Simulation summary

Within MACE-MPA-0 (machine-learned potential), Nb₂Fe (P3̄m1, no. 164) is found to have a B_0 of 197 GPa.
Within PBEsol, Ga₃P₂As (Pmn2₁, no. 31) is found to have a B_0 of 80 GPa.
Within PBEsol, GaAlS3 (Cc) is found to have a B_0 of 34 GPa.
Within HSE06, CaCdOS (P6₃mc, no. 186) is found to have a B_0 of 69 GPa.
Within PBEsol, AgLi₂AsS₄ (I4̄2m, no. 121) is found to have a B_0 of 41 GPa.
Within PET-OMAD-S (machine-learned potential), TiRuAl₂ (F4̄3m, no. 216) is found to have a B_0 of 154 GPa.
Within PBEsol, MnGa2SO3 (P1) (remark: not the ground state) is found to have a B_0 of 76 GPa.
In₃AlAs₂Sb₂ (Cmm2, no. 35) was studied in PBEsol, where its B_0 equals 51 GPa.